Calculated properties

## bare TiN(100), bis(ethylcyclopentadienyl)ruthenium adsorbed on a full inhibitor layer of pyrrole (bound by pyrrole → C4H4N* + ½ H2; 3.9 per nm²), less one molecule per cell,, 1.78 nm² cell
rev-vdW-DF2//r²SCAN+rVV10 results
remark: not checked against measurements; its electronic state is in doubt; the adsorbed precursor has a lower state, perhaps behind a barrier; the inhibitors move aside, over an unknown barrier
E_ads of the molecule (negative = bound): -0.94 eV

## amorphous SiO2 with a methylated surface, used as a model of SiOCH, having 2.8 Si-CH3 and 1.4 OH per square nanometer, hexamethyldisilazane adsorbed, surface cell area 1.45 nm²
r²SCAN+rVV10 results
remark: not checked against measurements; one patch of a glass that a learned potential made; the slab may have a lower form
E_ads of the molecule (negative = bound): -0.98 eV

## amorphous Si3N4, surface groups: 4.3 NH2/nm² + 4.3 NH/nm², Mo(CO)6 adsorbed on a full inhibitor layer of pivalic acid (bound by tBuCOOH + NH2* → C5H9O2* + NH3; 3.4 per nm²), surface cell area 1.16 nm²
rev-vdW-DF2//r²SCAN+rVV10 results
remark: not checked against measurements; one patch of a glass that a learned potential made; the slab has a lower form
E_ads of the molecule (negative = bound): -0.31 eV

## bare W(110), WCl5 adsorbed on a full inhibitor layer of butanethiol (bound by BuSH → C4H9* + S* + ½ H2; 2.7 per nm²), less one molecule per cell,, 1.48 nm² cell
rev-vdW-DF2//r²SCAN+rVV10 results
remark: not checked against measurements
E_ads of the molecule (negative = bound): -4.63 eV

## Cu(111) (clean surface), tetrakis(tert-butoxo)hafnium adsorbed on a full inhibitor layer of butanethiol (bound by BuSH → C4H9S* + ½ H2; 6.1 per nm²), less one molecule per cell,, surface cell area 1.48 nm²
r²SCAN+rVV10 results
remark: not checked against measurements
E_ads of the molecule (negative = bound): -0.88 eV

## amorphous HfO2 with 6.7 OH per nm², MoO2Cl2 adsorbed on a full inhibitor layer of trimethoxy(propyl)silane (bound by Si(nPr)(OMe)3 + H* → SiC5H13O2* + CH4O; 2.5 per nm²), 1.19 nm² cell
optB88-vdW//r²SCAN+rVV10 results
remark: not checked against measurements; one patch of a glass that a learned potential made
E_ads of the molecule (negative = bound): -0.52 eV

## Ru(0001) (clean surface), p-toluidine adsorbed, surface cell area 1.01 nm²
rev-vdW-DF2//r²SCAN+rVV10 results
remark: this method missed its lab check on desorption
E_ads of the molecule (negative = bound): -3.14 eV

## a-Al2O3 with an OH site density of 7.2 sites/nm², bis(tert-butylimido)bis(dimethylamido)molybdenum adsorbed on a full inhibitor layer of aniline (bound by aniline + OH* → C6H6N* + H2O; 4.5 per nm²), surface cell area 1.11 nm²
r²SCAN+rVV10 results
remark: not checked against measurements; crowded by its periodic images; one patch of a glass that a learned potential made; the slab has a lower form
E_ads of the molecule (negative = bound): -0.81 eV

## Mo(110) (clean surface), (diisopropylamino)silane adsorbed on a full inhibitor layer of (dimethylamino)trimethylsilane (bound by SiMe3(NMe2) → SiC5H14N* + ½ H2; 2.0 per nm²), surface cell area 1.54 nm²
rev-vdW-DF2//r²SCAN+rVV10 results
remark: not checked against measurements; its electronic state is in doubt
E_ads of the molecule (negative = bound): -0.35 eV

## hydroxylated m-ZrO2(-111) surface (4.5 bridging OH/nm²), 3-hexyne adsorbed, surface cell area 1.33 nm²
r²SCAN+rVV10 results
remark: not checked against measurements
E_ads of the molecule (negative = bound): -0.81 eV